crystal, space group, case, theory, remark, calculated lowest direct bandgap [eV], measured
orthorhombic H2INa, Pmmn, -, r²SCAN+D3(BJ), -, 4.816, -
orthorhombic BiIn2O6Sb, Pmn21, "+2% [001] uniaxial strain, lateral dimensions fixed", HSE06 hybrid DFT, -, 3.115, -
orthorhombic ordered YSc0.5In0.5N2, Pmm2, -, AK13, -, 1.523, -
Ga2AlP3, P3m1, -1% biaxial strain in the (0001) plane, GGA-PBEsol, -, 1.978, -
ScGaAl2N4, P-42m, +1.5% biaxial strain in the (001) plane, HSE06 hybrid DFT, -, 4.552, -
trigonal Ca2Se3Sn, P-3m1, using the Ca2SnS3 cell parameters, HSE06 hybrid DFT, -, 1.729, -
tetragonal AlGe2Sb, I-42d, using the GaGe2Sb cell parameters, HISS, -, 1.119, -
tetragonal BCuHg2Se4, I-4, -, r²SCAN+rVV10, doubtful: the gap is so narrow that the bands may be crossed or inverted, 0.022, -
monoclinic CdMg4S6Zn, C2/m, at 10 gigapascals, HSE06 hybrid DFT, -, 2.808, -
rhombohedral ordered In0.6Ga0.2Al0.2N, R3m, +3% biaxial strain parallel to (10-10), r²SCAN+D4, -, 0.236, -
monoclinic ordered Na0.5Li1.5SrTe2, Cm, -, DD-RSH-CAM, -, 3.996, -
tetragonal AsNaO4Zn, I-4, -2% strain applied along the [100] axis, HSEsol, -, 5.167, -
TiSi4C5, I-4, -, r²SCANh, -, 2.788, -
cubic H6Na2Pd, Fm-3m, +1% strain applied along the [001] axis, DD-r²SCANH, -, 5.961, -
orthorhombic LiNO2, Imm2, -, HSE06 hybrid DFT, -, 4.306, -
hexagonal SeZn, -, -1.5% biaxial strain parallel to (10-10), WC, -, 1.427, "unstrained SeZn (wurtzite, P63mc): band gap = 2.8 eV (0 K, direct)"